{"compound": "tetragonal Cd1 N2 Sn1", "space_group": "I-42d", "method": "optB88-vdW", "remark": "without LO-TO splitting", "highest-frequency Γ mode without LO–TO splitting [cm^-1]": 595}